Computed values

Compound & Space group & Theory & Mean clamped-ion dielectric constant & Orientationally averaged refractive index in the long-wavelength limit & ne − no \\
\hline
K2AgRhF6 & #225 & PBEsol & 3.626 & 1.904 & 0.000 \\